Calculated properties

NiIr9W2 (P4/mmm, tetragonal) was studied in MS-B86bl, where its average DOS within approximately ±0.4 eV of the Fermi level equals 0.722 states/eV per atom. Within r2SCAN, neutral antisite phosphorus on the arsenic sublattice in Y6As2PTe3 (P-1, triclinic) (supercell of 36 atoms) is found to have an average DOS within approximately ±0.4 eV of the Fermi level of 0.343 states/eV per atom. Within r2SCAN, hafnium replacing titanium in Ti3Zr3GeSi2 (P31m, trigonal) (1 out of 9) is found to have an average DOS within approximately ±0.4 eV of the Fermi level of 0.670 states/eV per atom. Manganese replacing tungsten (14-fold site) in W7Ta (Pm-3, cubic) (x_Mn = 7.14%) was studied in PBEsol, where its average DOS within approximately ±0.4 eV of the Fermi level equals 0.571 states/eV per atom. Within PBEsol, a neutral germanium-site vacancy in Ti3Ge (Pm-3n, cubic) (supercell of 32 atoms) is found to have an average DOS within approximately ±0.4 eV of the Fermi level of 1.407 states/eV per atom. Within r2SCAN, a neutral niobium-site vacancy (next to 8 Nb) in VNb3 (Fm-3m, cubic) (supercell of 32 atoms) is found to have an average DOS within approximately ±0.4 eV of the Fermi level of 1.264 states/eV per atom. A neutral Cu vacancy (site 2 of 2) in NiCu2Si (I-4m2) (32-atom cell) was studied in HSE06, where its average DOS within approximately ±0.4 eV of the Fermi level equals 0.309 states/eV per atom. Pt2Au4GaSn5 (P1) (close pair) was studied in HSE06, where its average DOS within approximately ±0.4 eV of the Fermi level equals 0.301 states/eV per atom. Within PBEsol, manganese replacing cobalt (site 1 of 2) in NiCo2Fe13 (P4/mmm, tetragonal) (1 out of 4) is found to have an average DOS within approximately ±0.4 eV of the Fermi level of 0.979 states/eV per atom, a spin polarization near EF of 5.54 %, a net μ_spin per cell of 67.22 Bohr magnetons and a highest spin moment of any atom of 2.476 Bohr magnetons. Bismuth replacing sulfur (next to 1 Mo and 2 Ti) in Mo2TiS3Se3 (Cm, monoclinic) (1 out of 9) was studied in rVV10, where its average DOS within approximately ±0.4 eV of the Fermi level equals 0.424 states/eV per atom. Within HSE12, gold replacing rhodium in RhV7 (Im-3m, cubic) (1 out of 4) is found to have an average DOS within approximately ±0.4 eV of the Fermi level of 0.755 states/eV per atom. Within SOGGA11, WGeSi (P4mm) is found to have an average DOS within approximately ±0.4 eV of the Fermi level of 0.181 states/eV per atom. Al2NiSr (R3m, rhombohedral) was studied in r2SCAN+SOC, where its average DOS within approximately ±0.4 eV of the Fermi level equals 0.546 states/eV per atom. Ti4GaGe7 (C2) was studied in LDA, where its average DOS within approximately ±0.4 eV of the Fermi level equals 0.299 states/eV per atom. Within r2SCAN+SOC, selenium replacing sulfur in Bi2Rh3S2 (I2_13, cubic) (1 out of 8) is found to have an average DOS within approximately ±0.4 eV of the Fermi level of 0.538 states/eV per atom. Within r2SCAN+SOC, a neutral H interstitial in SnGe3 (I-42d) (32-atom cell) is found to have an average DOS within approximately ±0.4 eV of the Fermi level of 0.142 states/eV per atom. Mn substituting for Cu in Ag5Cu (P-3m1) (1 in 4) was studied in HSE06, where its average DOS within approximately ±0.4 eV of the Fermi level equals 0.241 states/eV per atom, its spin polarization near EF equals -6.86 %, its net μ_spin per cell equals 4.574 Bohr magnetons and its highest spin moment of any atom equals 4.639 Bohr magnetons. Within EV93, a neutral nitrogen-site vacancy in Pd2Ca4N (I4/mmm, tetragonal) (supercell of 35 atoms) is found to have an average DOS within approximately ±0.4 eV of the Fermi level of 0.471 states/eV per atom. A neutral oxygen interstitial in In2ZnTi9 (P4/mmm, tetragonal) (supercell of 24 atoms) was studied in EV93, where its average DOS within approximately ±0.4 eV of the Fermi level equals 1.142 states/eV per atom. Within r2SCAN+D3(BJ), a neutral sulfur-site vacancy (next to 1 Pt and 2 Sn) in PtSn2TiS8 (P2/m, monoclinic) (supercell of 24 atoms) is found to have an average DOS within approximately ±0.4 eV of the Fermi level of 0.184 states/eV per atom. Within BEEF-vdW, SnNb6Se8 (P-3, trigonal) (remark: doubtful: the average over energy may be far from the value at the Fermi level itself, and can even change the other way) is found to have an average DOS within approximately ±0.4 eV of the Fermi level of 0.364 states/eV per atom. Within r2SCAN+SOC, a neutral platinum-site vacancy in PtRh2Mg (P4/mmm, tetragonal) (supercell of 32 atoms) is found to have an average DOS within approximately ±0.4 eV of the Fermi level of 0.862 states/eV per atom. Yb2CoNi3Si4 (C222) was studied in HSEsol, where its average DOS within approximately ±0.4 eV of the Fermi level equals 0.396 states/eV per atom, its spin polarization near EF equals 16.63 % and its highest spin moment of any atom equals 1.265 Bohr magnetons. SnW3S4Se4 (Pm, monoclinic) was studied in OFR2, where its average DOS within approximately ±0.4 eV of the Fermi level equals 0.223 states/eV per atom. Within HSE06, a neutral boron-site vacancy in Os2LaB2 (Fddd, orthorhombic) (supercell of 30 atoms) is found to have an average DOS within approximately ±0.4 eV of the Fermi level of 0.318 states/eV per atom. Within WC, L12 Pd3Ti (Pm-3m, cubic) is found to have an average DOS within approximately ±0.4 eV of the Fermi level of 0.888 states/eV per atom. Within HSE06, Nb2MgC (Cm, monoclinic) (remark: doubtful: the average over energy may be far from the value at the Fermi level itself, and can even change the other way) is found to have an average DOS within approximately ±0.4 eV of the Fermi level of 0.418 states/eV per atom. Within vdW-DF3-opt1, neutral antisite ruthenium on the tantalum sublattice in Ru5Ta (C2/c, monoclinic) (supercell of 36 atoms) is found to have an average DOS within approximately ±0.4 eV of the Fermi level of 1.014 states/eV per atom. Within LDA, mercury replacing silver in SnAg2BeTe4 (I-42m, tetragonal) (1 out of 8) (remark: doubtful: the average over energy may be far from the value at the Fermi level itself, and can even change the other way) is found to have an average DOS within approximately ±0.4 eV of the Fermi level of 0.265 states/eV per atom. Within r2SCAN, Ni3Co5 (Cmmm, orthorhombic) (remark: doubtful) is found to have an average DOS within approximately ±0.4 eV of the Fermi level of 0.893 states/eV per atom. Silicon replacing germanium (next to 1 Ge and 3 Sn) in Sn2Ge3C (Cm, monoclinic) (1 out of 18) was studied in r2SCAN, where its average DOS within approximately ±0.4 eV of the Fermi level equals 0.054 states/eV per atom. Within optB86b-vdW, copper replacing palladium in PdSrGe3 (I4mm, tetragonal) (1 out of 5) is found to have an average DOS within approximately ±0.4 eV of the Fermi level of 0.321 states/eV per atom.